First-principles data

compound	case	method	remark	log10 r (r in s⁻¹ per free site), from the gas phase at 1 Torr and 100 °C	log10 r (r in s⁻¹ per free site), from the gas phase at 1 Torr and 200 °C	log10 r (r in s⁻¹ per free site), from the gas phase at 1 Torr and 300 °C	log10 r (r in s⁻¹ per free site), from the gas phase at 1 Torr and 400 °C	log10 of the surface reaction rate constant in s⁻¹, starting from the adsorbed state, at 100 °C	log10 of the surface reaction rate constant in s⁻¹, starting from the adsorbed state, at 200 °C
α-cristobalite SiO2(101) surface with a single-silanol density of 4.9 nm⁻²	reaction O-Si(OEt)3* + H2O → O-Si(OH)(OEt)2* + EtOH (co-reactant's ligand exchange; following O-H* + Si(OEt)4 → O-Si(OEt)3* + EtOH; the grafted Si is bonded to one O of the surface), 1.63 nm² cell	transition-state theory on r2SCAN+rVV10	this method missed its lab check on barriers; a higher saddle may lie on the way	-5.4	-4.1	-3.3	-2.8	-3.6	-0.5